## diamond cubic Si [Fd-3m], Au on Si's site next to interstitial vanadium (V, which isn't a vacancy), charge -1, spin 3/2, about C3v symmetry, nucleus: Si with 3 Si at 2.34 to 2.35 Å, 1 Au at 2.46 Å and 1 V at 2.72 Å, 2.72 Å from the atom with the most spin, mean of 3 alike
hybrid DFT (HSE06) results
remark: sensitive to the k-mesh; the isotropic part lacks core polarization
²⁹Si isotropic hyperfine coupling constant: 24.3 MHz
²⁹Si dipolar hyperfine coupling T (A∥ = a_iso + 2T): 1.88 MHz

## 4H-SiC [P6₃mc], boron substituting for silicon complexed with fluorine in an interstitial position, 4H polytype, charge -1, spin 1/2, on the quasi-cubic site of Si, about C1 symmetry, nucleus: Si with 4 C at 1.83 to 1.91 Å, 1.83 Å from the atom with the most spin
DD-PBE0 on HSE06 geometries results
remark: this charge is never the stable one; the isotropic part lacks core polarization
²⁹Si isotropic hyperfine coupling constant: -28.1 MHz
²⁹Si dipolar hyperfine coupling T (A∥ = a_iso + 2T): -0.96 MHz

## zinc-blende SiGe [F-43m], Ir on Si's site, an ordered alloy, charge 0, spin 1/2, about C3v symmetry, nucleus: Si with 4 Ge at 2.40 Å, 6.9 Å from the atom with the most spin, mean of 3 alike
PBEsol on HSE06 geometries results
remark: the isotropic part lacks core polarization
²⁹Si isotropic hyperfine coupling constant: -2.97 MHz
²⁹Si dipolar hyperfine coupling T (A∥ = a_iso + 2T): -0.36 MHz